{"formula": "gas-phase reaction Sn(OiPr)4 + H2O → Sn(OH)(OiPr)3 + iPrOH", "xc": "transition-state theory on ωB97M(2)//PBE0-D3(BJ)", "remark": "not checked against measurements; the saddle lies below the separated products; the reactants first form a complex; the barrier from the reactants' complex may be much higher", "log10 of the rate per molecule in s⁻¹ under 100 Pa of the co-reactant (200 °C)": 3.3, "log10 of the rate per molecule in s⁻¹ under 100 Pa of the co-reactant (300 °C)": 3.2, "log10 of the rate per molecule in s⁻¹ under 100 Pa of the co-reactant (400 °C)": 3.2}
{"formula": "the reaction N(CH3)2* → CH3NCH2* + H* on Si-terminated TaSi2(10-12)", "xc": "r2SCAN+rVV10//rev-vdW-DF2", "remark": "the same calculation in rev-vdW-DF2 missed its lab check", "activation barrier from the adsorbed reactant [eV]": 1.64}
{"formula": "LaPd2Ge2", "sg": "I4/mmm, tetragonal", "case": "r2SCAN-optimized geometry", "xc": "r2SCAN + Boltzmann transport with a constant mean free path", "remark": "this method missed its lab check", "apparent carrier density from the size of the mean Hall coefficient at 295 K [×10²² cm⁻³]": 8.35, "Hall mobility at 295 K per nm of mean free path [cm²/(V s)]": 0.606}
{"formula": "Cu2O(100) with 5.6 bridging OH per nm² (a model of copper's native oxide)", "case": "reaction [C4H9O3P]H* + HfCl4 → [C4H9O3P]HfCl3* + HCl at a full inhibitor layer of butylphosphonic acid (bound by BuPO3H2 + OH* → PC4H10O3* + H2O; 5.6 per nm²), 1.43 nm² cell, gas at 10 Pa", "xc": "transition-state theory on r2SCAN+rVV10", "remark": "not checked against measurements; from a constrained structure, not a true saddle; the final products' energy is unknown; with estimated vibrations", "log10 of the net rate per site in s⁻¹, ignoring competing reactions (150 °C)": -48.3, "log10 of the net rate per site in s⁻¹, ignoring competing reactions (250 °C)": -39.1, "log10 of the net rate per site in s⁻¹, ignoring competing reactions (350 °C)": -32.9}
{"formula": "antipolar orthorhombic (Pbca) HfO2 with Te on 3.12% of the cation sites", "case": "stress-free, one quasi-random Hf31TeO64 cell", "xc": "HSE06 on r2SCAN+rVV10 geometries", "remark": "not checked against measurements", "energy relative to the polar Pca21 phase [meV per formula unit]": -8.6}
{"formula": "gas-phase ligand exchange between TaF5 and BH3 to form TaHF4 and BH2F", "xc": "PBE0-D3(BJ)//ωB97X-D3(BJ)", "remark": "not checked against measurements", "reaction enthalpy at 298 K [kJ/mol]": 18.8}
{"formula": "AlN, layered hexagonal, buckling suppressed by constraint, cation-site dopants Zn (25%) and Si (25%)", "case": "zero stress, one Al24Zn12Si12N48 special quasirandom structure (SQS)", "xc": "DFT-LDA", "remark": "not checked against measurements", "lattice constant a [Å]": 3.252, "lattice constant c [Å]": 4.225}
{"formula": "the reaction SiClF2* → SiClF* + F* on Ni-terminated δ-Ni2Si(100) (axes b < a < c)", "xc": "RPBE//rev-vdW-DF2", "activation barrier from the adsorbed reactant [eV]": 1.17}